Q: What does DFT-LDA give for ZnCdHgAsI3 (Pm, No. 6)?
A: The energy of mixing from Cd2HgAsI3 and Zn2HgAsI3 in the Pm structure is -2.889 meV/atom.